- 1T-ZrS2 in P-3m1, Nb on Zr's site: r2SCAN+rVV10 with HSE06 band edges FWHM at 300 K of the luminescence from hole capture by a centre of charge 0 0.30 eV
- sanmartinite (zinc tungstate), Zn antisite on the W site: r2SCAN with HSE06 band edges number of unpaired electrons in the -3 charge state 1, number of unpaired electrons in the -4 charge state 0.00